Within r2SCAN+rVV10, BCl3 on the bare copper (100) surface (molecular adsorption, coverage 0.99 nm⁻²) (remark: this method missed its lab check) is found to have an adsorption energy, negative when adsorption is favourable of -1.04 eV. Within HSE06-D3//r2SCAN+rVV10, OH on α-cristobalite SiO2(101) with 4.9 Si-CH3/nm² (molecular adsorption, coverage 0.61 nm⁻²) (remark: not checked against measurements; at best metastable, as a reacted form is lower in r2SCAN+rVV10) is found to have an adsorption energy, negative when adsorption is favourable of -0.28 eV. HCl on hydroxylated monoclinic ZrO2(001) with 7.5 bridging OH per nm² (molecular adsorption, coverage 0.93 nm⁻²) was studied in RPBE-D3//r2SCAN+rVV10 (remark: not checked against measurements; at best metastable, as a reacted form is lower in r2SCAN+rVV10), where its adsorption energy, negative when adsorption is favourable equals -0.30 eV. SiH2Cl2 adsorbed on a free monolayer of MoS2 (coverage 0.72 per nm², intact) was studied in RPA@PBEsol//r2SCAN+rVV10 (remark: not checked against measurements), where its adsorption energy, negative when adsorption is favourable equals -0.27 eV. adsorbed Al(CH3)2I on Al-terminated Al3Ti(110) was studied in RPBE//rev-vdW-DF2 (remark: the same calculation in rev-vdW-DF2 missed its lab check; an adsorbate has partly split; some starts fell apart, so it may be short-lived), where its surface binding energy of the adsorbate, Eb (negative if bound) equals -0.38 eV and its formation energy ΔEf with respect to solid aluminum and gaseous CH4, HI and H2 equals -0.04 eV. Within RPBE-D3//r2SCAN+rVV10, O2 adsorbed on the hydroxylated α-Al2O3 (0001) surface (15.3 bridging OH nm⁻²) (molecular adsorption, coverage 0.73 nm⁻²) (remark: not checked against measurements) is found to have an adsorption energy, negative when adsorption is favourable of -0.13 eV. Within rev-vdW-DF2//r2SCAN+rVV10, CH3 adsorbed on Si(100)-(2×1), with one H on each dimer atom (coverage 0.85 per nm², intact) (remark: not checked against measurements; at best metastable, as a reacted form is lower in r2SCAN+rVV10; a bond of the surface opens) is found to have an adsorption energy, negative when adsorption is favourable of -1.13 eV. MoOCl4 adsorbed on Mo(110) already carrying 14.3 Zn adatoms per square nanometre (supercell area of 1.12 nm²) was studied in RPBE//rev-vdW-DF2 (remark: the same calculation in rev-vdW-DF2 missed its lab check on clean surfaces), where its surface binding energy of the adsorbate, Eb (negative if bound) equals -1.00 eV. B2H6 adsorbed at the hydroxylated (111) facet of bixbyite-structured Y2O3 bearing 3.1 bridging OH groups per nm² (molecular adsorption, coverage 0.52 nm⁻²) was studied in HSE06-D3//r2SCAN+rVV10 (remark: not checked against measurements; at best metastable, as a reacted form is lower in r2SCAN+rVV10), where its adsorption energy, negative when adsorption is favourable equals -0.58 eV. BF3 on a (2×2)-O overlayer at hcp hollows on Ru(0001), θ_O = 1/4 ML (molecular adsorption, coverage 0.99 nm⁻²) was studied in r2SCAN+rVV10 (remark: not checked against measurements), where its adsorption energy, negative when adsorption is favourable equals -0.76 eV. EtSH adsorbed on fluorinated wurtzite ZnO(10-10), with 11.9 F per nm² (molecular adsorption, coverage 0.75 nm⁻²) was studied in HSE06-D3//r2SCAN+rVV10 (remark: not checked against measurements; the surface is metastable, as it has a lower form; a bond of the surface opens), where its adsorption energy, negative when adsorption is favourable equals -1.10 eV. CH3 adsorbed on Si-terminated ZrSi2(021) (axes c < a < b) was studied in optB88-vdW//rev-vdW-DF2 (remark: the same calculation in rev-vdW-DF2 missed its lab check), where its surface binding energy of the adsorbate, Eb (negative if bound) equals -2.76 eV and its energy of formation from CH4(g) and H2(g) equals -0.35 eV. Within RPBE-D3//r2SCAN+rVV10, SiH3(NiPr2)/a-Si3N4 (4.3 NH2 nm⁻², 4.3 NH nm⁻²) (molecular adsorption, coverage 0.86 nm⁻²) (remark: not checked against measurements; one small patch, and a learned potential made the glass; the surface is metastable, as it has a lower form) is found to have an adsorption energy, negative when adsorption is favourable of -0.66 eV. Within RPBE//rev-vdW-DF2, C2H6* on the Mo/N-terminated β-Mo2N(001) surface (remark: the same calculation in rev-vdW-DF2 missed its lab check) is found to have a surface binding energy of the adsorbate, Eb (negative if bound) of 0.25 eV and an energy of formation from CH4(g) and H2(g) of 1.07 eV. SiH3CH3 on Ni/Si-terminated NiSi(111) was studied in rev-vdW-DF2 (remark: this method missed its lab check), where its surface binding energy of the adsorbate, Eb (negative if bound) equals -0.38 eV and its E_form (ref. CH4(g), SiH4(g), H2(g)) equals -0.13 eV. Within HSE06-D3//r2SCAN+rVV10, SiMe4 adsorbed on Ge(100)-(2×1), with one Cl on each dimer atom (molecular adsorption, coverage 0.78 nm⁻²) (remark: not checked against measurements) is found to have an adsorption energy, negative when adsorption is favourable of -0.32 eV. Within RPBE//rev-vdW-DF2, Ru(dmbd)(CO)3 adsorbed on Al-terminated RuAl(100) precovered with 4.3 C2H5 per nm² (1.61 nm² cell, dmbd: 2,3-dimethylbutadiene) (remark: the same calculation in rev-vdW-DF2 missed its lab check on clean surfaces) is found to have a surface binding energy of the adsorbate, Eb (negative if bound) of 0.40 eV. CF4 adsorbed on Ir(211) was studied in optB88-vdW//rev-vdW-DF2 (remark: the same calculation in rev-vdW-DF2 missed its lab check), where its surface binding energy of the adsorbate, Eb (negative if bound) equals -0.26 eV and its E_form (ref. HF(g), CH4(g), H2(g)) equals 2.20 eV. Within r2SCAN+rVV10, TiBr4 on Si0.5Ge0.5(100)-(2×1):H, one H on every dimer atom (molecular adsorption, coverage 0.82 nm⁻²) (remark: not checked against measurements; one random arrangement of the alloy) is found to have an adsorption energy, negative when adsorption is favourable of -0.42 eV. Within optB88-vdW//rev-vdW-DF2, CH4 adsorbed on Pt(111) (remark: the same calculation in rev-vdW-DF2 missed its lab check) is found to have a surface binding energy of the adsorbate, Eb (negative if bound) of -0.19 eV. Within r2SCAN+rVV10, HCl adsorbed on TiN(111), with a full layer of NH in the places of the next N (coverage 1.08 per nm², intact) (remark: not checked against measurements; an idealized termination; at best metastable, as a reacted form is lower in r2SCAN+rVV10) is found to have an adsorption energy, negative when adsorption is favourable of -0.37 eV. Within r2SCAN+rVV10//rev-vdW-DF2, ScCl3 on Al/Sc-terminated Al3Sc(111) in the presence of preadsorbed hydrogen (10.3 × 10¹⁴ atoms/cm²) (supercell area of 1.16 nm²) (remark: the same calculation in rev-vdW-DF2 missed its lab check on clean surfaces) is found to have a surface binding energy of the adsorbate, Eb (negative if bound) of -2.51 eV and a coverage-induced change in adsorption energy from the clean surface (positive if weaker) of 0.61 eV. adsorbed SiFI3 on Si-terminated tetragonal MoSi2(112) was studied in r2SCAN+rVV10//rev-vdW-DF2 (remark: the same calculation in rev-vdW-DF2 missed its lab check; an adsorbate has partly split), where its surface binding energy of the adsorbate, Eb (negative if bound) equals -1.74 eV and its formation energy relative to HF(g), SiH4(g), HI(g) and H2(g) equals -5.07 eV. HNMe2 adsorbed on hydroxylated monoclinic HfO2(-111), with 2.3 terminal OH, 2.3 bridging OH and 2.3 H2O per nm² (molecular adsorption, coverage 0.76 nm⁻²) was studied in RPBE-D3//r2SCAN+rVV10 (remark: not checked against measurements), where its adsorption energy, negative when adsorption is favourable equals -1.09 eV.